When an O atom (bonded to 1 In, 2 Ga and 1 Zn; 3.59 Å from the defect) at interstitial H (charge -1; as a hydroxyl; nearest metals Ga at 2.4 Å, In at 2.5 Å, Zn at 2.5 Å, In at 2.8 Å and In at 2.8 Å) in amorphous InGaZnO4 (cooled at 270 K/ps) is calculated with LAK on r2SCAN geometries (remark: such values missed their lab check; a learned potential made the glass; metals trap two of the electrons, and in HSE06 such forms are almost never as stable as charge +1; includes a lasting rearrangement of the glass), the quadrupole coupling C_Q of ¹⁷O is 2.03 MHz.